Calculated properties

vacuum-separated HfO$_2$ (110) slab containing 8 cation layers and constructed from the monoclinic structure (space group P21/c), surface loading of 3 H$_2$O for every 38 Å² of each face by r²SCAN+rVV10 (remark: not checked against measurements) → average metal–oxygen bond distance for surface O bonded to 3 cations 2.08 Å, ⟨q$_{Bader}$⟩ of surface O_3c -1.30 e, avg. M–OH bond length (surface OH, bound to 1 cation) 2.10 Å, mean Bader charge q$_B$ of surface OH ligands bound to 1 metal centre -0.69 e, average bond length of surface OH bridging 2 metal atoms 2.14 Å, average Bader charge of surface OH bonded to 2 cations -0.68 e
Pca2_1 ZrO$_2$ (101) slab in vacuum (8 cation layers), polarization along c, H$_2$O adsorbed on both sides, 5 per side per 37 Å² surface cell by r²SCAN+rVV10 (remark: not checked against measurements; it may have no barrier to the lower form; only metastable) → average metal–oxygen bond distance for O bonded to 3 cations at the negatively poled surface 2.11 Å, Bader charge averaged over O atoms bound to 3 cations on the face with negative polarization charge -1.32 e, average bond length of OH coordinated to 1 cation on the negatively polarized surface 2.13 Å, mean atoms-in-molecules (AIM) charge of OH linked to 1 cation on the negatively poled face -0.69 e, mean bond distance to the cations for 2-coordinate OH on the negatively polarised face 2.15 Å, average Bader charge of OH coordinated to 2 cations on the negatively polarized surface -0.69 e
freestanding Hf$_{0.5}$Zr$_{0.5}$O$_2$ membrane with (100) faces and 7 cation layers, derived from the tetragonal P42/nmc polymorph, clean slab, Hf and Zr on alternating planes, indexed to a 3.6 × 3.6 × 5.2 Å bulk cell by r²SCAN+rVV10 (remark: not checked against measurements; the film left that phase as it relaxed, and what it became depends on the search) → average metal–oxygen bond distance for surface O bonded to 3 cations 2.15 Å, ⟨q$_{Bader}$⟩ of surface O_3c -1.32 e